Computed values

compound & symmetry & system & observed & method & result \\
\hline
rhombohedral Ba3SbN & R3m & - & - & r²SCAN+rVV10 & density 5.55 g/cm³; energy above competing phases 56 meV/atom; cohesive energy 3.93 eV/atom \\
tetragonal Ti2OsC & I4mm & - & - & r2SCAN & density 9.56 g/cm³; energy above competing phases 130 meV/atom; cohesive energy 7.04 eV/atom; states at Fermi level 0.11 per eV per atom \\
YCuZn2O4 & P-3m1 & - & - & r2SCAN & density 5.38 g/cm³; energy above competing phases 40 meV/atom; cohesive energy 4.87 eV/atom \\
hexagonal Ti2NbGeC2 & P63/mmc & - & - & PBEsol & density 6.38 g/cm³; states at Fermi level 0.33 per eV per atom \\
K2Hg7 & P-3m1 & - & - & r2SCAN & density 9.30 g/cm³; energy above competing phases -12 meV/atom; cohesive energy 0.80 eV/atom; states at Fermi level 0.32 per eV per atom \\
trigonal Nb2CH & P3m1 & - & - & r2SCAN & density 7.40 g/cm³; energy above competing phases -32 meV/atom; cohesive energy 6.27 eV/atom; states at Fermi level 0.28 per eV per atom \\
hexagonal Sc2CP & P63/mmc & - & - & r2SCAN & density 3.53 g/cm³; energy above competing phases 186 meV/atom; cohesive energy 5.73 eV/atom; states at Fermi level 0.27 per eV per atom \\
orthorhombic Si3N4 & Pnma & - & Si3N4 (hexagonal): cohesive energy 5.93 eV per atom (atomization energy from thermochemical data at 298 K); Si3N4 (β, P63/m): density 3.19 g/cm³ (x-ray diffraction) & r2SCAN & density 3.25 g/cm³; cohesive energy 5.98 eV/atom \\
OsSi2 & I4/mmm & no spin & OsSi2 (orthorhombic, Cmce): density 9.66 g/cm³ & r2SCAN & density 10.24 g/cm³; cohesive energy 5.73 eV/atom; states at Fermi level 0.60 per eV per atom \\
monoclinic CuMg2I2Br3 & P21/m & - & - & r2SCAN & density 4.08 g/cm³; energy above competing phases 17 meV/atom; cohesive energy 2.96 eV/atom \\
rhombohedral SrZr3N4 & R-3m & - & - & r2SCAN & density 6.55 g/cm³; cohesive energy 6.51 eV/atom; states at Fermi level 0.21 per eV per atom \\
Lu2PS & I41/amd & - & - & r2SCAN & density 8.50 g/cm³; energy above competing phases -10 meV/atom; cohesive energy 5.77 eV/atom; states at Fermi level 0.28 per eV per atom \\